Calculated properties

a-Si$_{3}$N$_{4}$ surface bearing 4.3 NH$_{2}$ groups and 4.3 NH groups per nm², reaction N-H* + MoCp2H2 → N-MoH(C5H5)2* + H2 (MoCp2H2 = bis(cyclopentadienyl)dihydridomolybdenum) at a full inhibitor layer of acetic acid (bound by AcOH + NH2* → C2H3O2* + NH3; 4.3 per nm²), 1.16 nm² supercell | r2SCAN+rVV10 (remark: not checked against measurements; its edge-sharing tetrahedra may be unusually reactive; one patch of a glass that a learned potential made; the slab has a lower form) | reaction energy from the separated reactants to the adsorbed products 1.00 eV
methylated a-SiO$_{2}$ (SiOCH model) with 2.8 Si-CH$_{3}$ and 1.4 OH per nm², reaction C2H3O2* + NH3 → AcOH + NH2* at a full inhibitor layer of acetic acid (bound by AcOH + OH* → C2H3O2* + H2O; 0.7 per nm²), 1.45 nm² supercell | HSE06-D3(BJ)//r2SCAN+rVV10 (remark: r2SCAN+rVV10 missed its lab check on layers' densities and losses; a higher saddle may lie on the way; one patch of a glass that a learned potential made; the slab may have a lower form) | E$_{a}$ from the adsorbed state 0.68 eV | saddle-point energy relative to the isolated reactants 0.33 eV
bare W(110) surface, tetrakis(dimethylamido)hafnium adsorbed on a full inhibitor layer of imidazole (bound by imidazole → C3H3N2* + ½ H2; 6.1 per nm²), 1.48 nm² supercell | r2SCAN+rVV10 (remark: not checked against measurements) | molecular adsorption energy (negative if bound) -0.75 eV
native oxide of molybdenum, modeled as amorphous MoO$_{3}$ with 4.1 OH per nm², reaction Ru(EtCp)2 → C14H17Ru* + H* (by C-H scission; Ru(EtCp)2 = bis(ethylcyclopentadienyl)ruthenium) at a full inhibitor layer of (dimethylamino)trimethylsilane (bound by SiMe3(NMe2) + H* → SiC3H9* + C2H7N; 2.7 per nm²), less one molecule per cell,, 1.46 nm² supercell | rev-vdW-DF2//r2SCAN+rVV10 (remark: not checked against measurements; a surface atom is drawn up, over an unknown barrier; one patch of a glass that a learned potential made) | reaction energy from the separated reactants to the adsorbed products 0.03 eV
bare Cu(111), reaction [C4H7O2]* + HfCl4 → Cl* + [C4H7O2]HfCl3* at a full inhibitor layer of butanoic acid (bound by nPrCOOH → C4H7O2* + ½ H2; 6.1 per nm²), less one molecule per cell,, 1.48 nm² cell | optB88-vdW//r2SCAN+rVV10 (remark: not checked against measurements) | reaction energy from the separated reactants to the adsorbed products -1.36 eV
bare Mo(110), MoF6 adsorbed on a full inhibitor layer of pyridine (bound by pyridine → C5H4N* + ½ H2; 4.6 per nm²), less one molecule per cell,, 1.54 nm² cell | transition-state theory on r2SCAN+rVV10 (remark: not checked against measurements; the inhibitors move aside, over an unknown barrier; with estimated vibrations) | Arrhenius E$_{a}$ for molecular desorption at 400 °C 2.98 eV | log10 of the desorption prefactor of the molecularly adsorbed species in s⁻¹ at 400 °C 16.2 | log10 k$_{des}$ (k$_{des}$ in s⁻¹) for desorption of the intact molecule at 250 °C -12.5 | log10 k$_{des}$ (k$_{des}$ in s⁻¹) for desorption of the intact molecule at 400 °C -6.1 | log10 k$_{des}$ (k$_{des}$ in s⁻¹) for desorption of the intact molecule at 550 °C -2.0
hydroxylated ($\bar{1}$11) surface of monoclinic ZrO$_{2}$, with 4.5 bridging OH groups per nm², reaction Zr(NMe2)4 → Zr(NMe2)3* + NMe2* (Zr(NMe2)4 = tetrakis(dimethylamido)zirconium) at a full inhibitor layer of aniline (bound by aniline + OH* → C6H6N* + H2O; 2.3 per nm²), less one molecule per cell,, 1.33 nm² supercell | HSE06-D3(BJ)//r2SCAN+rVV10 (remark: not checked against measurements; other bonds change too) | reaction energy from the separated reactants to the adsorbed products -2.79 eV
bare TiN(100), reaction [C8H17S]* + Ru(EtCp)2 → EtCp* + [C8H17S]Ru(EtCp) (Ru(EtCp)2 = bis(ethylcyclopentadienyl)ruthenium) at a full inhibitor layer of 1-octanethiol (bound by OctSH → C8H17S* + ½ H2; 5.6 per nm²), 1.78 nm² cell | optB88-vdW//r2SCAN+rVV10 (remark: not checked against measurements; from a constrained structure, not a true saddle) | saddle-point energy relative to the isolated reactants 12.77 eV
GaN(0001) with 75% of the surface Ga atoms bearing OH and 25% bearing H$_{2}$O, reaction MoCl5 → MoCl5* (in which the surface's O-H bond parts), 1.05 nm² supercell | rev-vdW-DF2//r2SCAN+rVV10 (remark: r2SCAN+rVV10 missed its lab check on barriers; from a constrained structure, not a true saddle; the polar slab has an unscreened field; the slab has a lower form) | saddle-point energy relative to the isolated reactants -0.38 eV
Si0.5Ge0.5(100), with OH on each dimer's Si and H on its Ge, on alternate sides of the row, reaction Ge-H* + MoO2Cl2 → Ge-MoO2Cl* + HCl, 1.22 nm² cell, gas at 10 Pa | transition-state theory on optB88-vdW//r2SCAN+rVV10 (remark: r2SCAN+rVV10 missed its lab check on sticking probabilities; a lower path may exist; a lower, reacted state exists; one random arrangement of the alloy; other bonds change too; with estimated vibrations) | log10 of the site-normalised net rate (s⁻¹) at 150 °C, parallel reactions not considered -2.7 | log10 of the site-normalised net rate (s⁻¹) at 250 °C, parallel reactions not considered -2.4 | log10 of the site-normalised net rate (s⁻¹) at 350 °C, parallel reactions not considered -2.1 | log10 of the site-normalised net rate (s⁻¹) at 450 °C, parallel reactions not considered -1.9
aminated (001) surface of monoclinic HfO$_{2}$ with bridging NH$_{2}$ and OH densities of 3.8 and 3.8 nm⁻², respectively, reaction O-H* + MoF6 → O-MoF5* + HF, 1.06 nm² supercell | optB88-vdW//r2SCAN+rVV10 (remark: not checked against measurements; the slab has a lower form) | reaction energy from the separated reactants to the adsorbed products -0.75 eV | reaction energy from the separated reactants to the separated products -0.11 eV | reaction energy for desorption of the gaseous product 0.64 eV
bare Ru(0001) surface, reaction [C5H14NSi]* + Ru(dmpd)2 → dmpd* + [C5H14NSi]Ru(dmpd)* (Ru(dmpd)2 = bis(2,4-dimethylpentadienyl)ruthenium) at a full inhibitor layer of (dimethylamino)trimethylsilane (bound by SiMe3(NMe2) → SiC5H14N* + ½ H2; 1.9 per nm²), 1.57 nm² supercell | r2SCAN+rVV10 (remark: not checked against measurements; from a constrained structure, not a true saddle) | E$_{a}$ from the adsorbed state 3.93 eV